Mn2VPO7 (#8); mTASK; maximum spin magnetic moment on a single atom: 4.667 Bohr magnetons
B1 magnesium selenide, Sb replacing Mg (Sb_Mg), 1 in 27; DFT (PBEsol) (remark: doubtful); total spin moment per cell: 0.242 Bohr magnetons; maximum spin magnetic moment on a single atom: 0.057 Bohr magnetons
YAG garnet, Hf replacing Y (Hf_Y), 1 in 12; HSE06 hybrid DFT; cell length a: 11.97 Å; mean dopant–neighbour distance over the 8 closest atoms: 2.314 Å; relative change in volume per atom: -0.524 %
Ti4Si2CdSb5 (Amm2), middle pair; TM (remark: doubtful: it includes the strain energy of another functional's geometry); pairwise interaction energy ΔE_int (positive = repulsive): 0.266 eV